LAK on r²SCAN geometries run on In-Ga-Zn oxide (amorphous, 3:2:1 metal atomic ratio), In atom (bonded to 6 O at 2.15 to 2.29 Å), undefected host, quenched structure no. 7 (remark: such values missed their lab check, which had only other elements; a learned potential made the glass) finished: ¹¹⁵In NQCC (C_Q) = -68 MHz
rev-vdW-DF2 run on reaction Ru(Me-amd)2(CO)2* → Ru(CH3NC(CH3)NCH2)(Me-amd)(CO)2* + H* on Ru(10-15) precovered with 5.9 O per nm², 1.69 nm² cell, Me-amd: N,N'-dimethylacetamidinate (remark: this method missed its lab check on clean surfaces' barriers; the layer rearranges into a higher form than its reference, and a lower one may exist; the search may have missed a lower arrangement of the layer; it binds differently on the clean surface) finished: change in transition-state energy from the clean surface, with both energies relative to the gas = 2.15 eV
r²SCAN on r²SCAN+rVV10 geometries run on La₂O₃ in non-crystalline form, reaction La-O + H2 → La-H + H-O of one molecule with one La-O bond, for one 2.44 Å bond chosen for a low-energy transition state, attacked La bonded to 6 O, leaving O bonded to 4 La at 90°, 119° and 137° to that bond (remark: not checked against measurements; a learned potential made the glass; the search is unsure in glasses with a metal) finished: pre-reactive complex energy relative to the separated reactants (free molecule and empty glass) = 0.13 eV
LAK ΔSCF on r²SCAN geometries run on Ru(0001)–amorphous SiO₂–Ru(0001) junction with O added at an areal density of 1.1 nm⁻², O atom (bonded to 1 Nb at 1.80 Å and 1 Ru at 2.05 Å with an angle of 98°; bonded to the added Nb; 2.1 Å into the amorphous SiO2 from the electrode's outer plane) at Nb on Si's site (2.5 Å into the amorphous SiO2 from the electrode's outer plane) in a stack (remark: atoms' shifts narrowly missed their lab check; one small model of the interface; the oxide's binding energies are probably too high) finished: O 1s BE (vs. EF, calibrated to one measured line) = 530.00 eV
HSE06 on r²SCAN geometries run on In-Ga-Zn oxide (amorphous, 1:4:1 metal atomic ratio), O atom (bonded to 1 In, 1 Ga and 1 Zn; 3.41 Å from the defect) at an O vacancy (charge 0; the missing O was bonded to 2 Ga and 1 Zn; nearest metals Ga at 1.6 Å, Zn at 1.7 Å, Ga at 2.2 Å, Ga at 2.6 Å and In at 3.3 Å) (remark: such values missed their lab check; a learned potential made the glass) finished: electric quadrupole coupling constant C_Q of the O-17 nucleus = -4.13 MHz
r²SCAN+rVV10 run on (2×2) GaAs(100) capped by As dimers, one H per dimer, etch step *Ga + *AsH + HF(g) + HF(g) → *Ga-F + *AsH-H + HF(g) (HF splitting its H-F bond over Ga and AsH, with a second HF as the proton's relay), A = 1.28 nm² per surface cell finished: zero-point correction to the activation barrier from the adsorbed state = -0.11 eV, ZPE correction to ETS (referenced to separated reactants) = 0.01 eV, ZPVE correction to the pre-reaction co-adsorption energy of both molecules = 0.12 eV, zero-point energy correction to the reaction energy, from separated reactants to separated products = -0.02 eV
LAK + Landauer transport run on W at the Σ9 (114)[1-10] symmetric tilt grain boundary in fcc Ir, substituting for Ir, 3.19 solute atoms per nm² (remark: the same calculation in r2SCAN missed its lab check on pure metals' clean boundaries; a lower structure may exist; may not be converged) finished: additional specific resistance due to the solute = 0.175 fΩ m², specific resistance = 0.745 fΩ m², electron reflection coefficient R (mean) = 60.1 %, conductance per area from the Landauer formula = 0.8065 ×10¹⁵ S/m²
ωB97M-V//ωB97X-D3(BJ) run on gas-phase reaction MoH2Cp2 + Si(OCH3)(OSiH3)3 → MoH(CH3O)Cp2 + SiH(OSiH3)3, second reactant: a molecular model of a methoxy group; surface modeled: silica finished: κ_Eck at 100 °C for the highest-lying TS = 1.1, κ_Eck at 200 °C for the highest-lying TS = 1, κ_Eck at 300 °C for the highest-lying TS = 1, κ_Eck at 400 °C for the highest-lying TS = 1